* (110) cubic LaYAgZn surface (space group F-43m), 12.9 Å film: MACE-MPA-0 (machine-learned potential) surface energy 0.80 J/m2
* (100) tetragonal Cd2Zn3S4Se surface (space group I-4m2), 7.9 Å film: MACE-MPA-0 (machine-learned potential) surface energy 0.34 J/m2
* (110) orthorhombic Nb3SiN surface (space group Cmcm), 9.4 Å film: DFT-PBEsol surface energy 2.65 J/m2
* Cu4Al (space group P-3m1), (0001) surface, 20.3 Å film: DFT-r2SCAN surface energy 1.63 J/m2
* GaAlSb2 (space group I-42d), (110) surface, 8.7 Å film: MS0 (remark: doubtful: it includes the strain energy of another functional's geometry) surface energy 0.64 J/m2
* (10-10) hexagonal Co5Al surface (space group P-62m), 11.2 Å film: SevenNet-0 (machine-learned potential) surface energy 2.23 J/m2
* (100) tetragonal FrTl2Cl3 surface (space group I4/mmm), 4.7 Å film: PET-MAD-S 1.6 (machine-learned potential) surface energy 0.14 J/m2
* (010) orthorhombic RhCu5Al6 surface (space group Cmmm), 18.9 Å film: DFT-PBEsol surface energy 1.26 J/m2